Simulation summary

crystal & space group & method & average nearest-neighbor distance at the 4-coordinate Al site [Å] \\
\hline
Y2Cu3Al & Cm & r2SCAN & 2.546 \\
AlZnAgSe$_3$ & Cm & HSE06 & 2.414 \\
AlCuBeSe$_3$ & Cm & r2SCAN & 2.400 \\
Al1 Cl2 I1 & C2/m & r2SCAN+D3(BJ) & 2.272 \\
ordered SrAl$_{0.5}$In$_{1.5}$ & Cm & r2SCAN & 2.883 \\
Al$_2$SrBa$_2$AsP$_3$ & Cm & r2SCAN & 2.452 \\
AlAuCs$_2$H$_6$ & Cm & PBEsol & 1.644 \\
Mg2LiAlSe4 & Cm & r2SCAN & 2.440 \\
ordered In$_{0.25}$Al$_{0.75}$Sb & Cm & r2SCAN & 2.685 \\